Simulation summary

| Crystal | System | Functional | Mean Born effective charge of Be [e] | Mean Born effective charge of Hf [e] | Mean Born effective charge of Zr [e] | Mean Born effective charge of O [e] |
|---|---|---|---|---|---|---|
| polar orthorhombic (Pca21) Hf0.5Zr0.5O2 with Be on 3.12% of the cation sites and compensating vacancies on 1.56% of the O sites | (111) film at +2% biaxial strain, one quasi-random Zr16Hf15BeO63 cell | r2SCAN+rVV10 | 1.90 | 5.21 | 5.30 | -2.62 |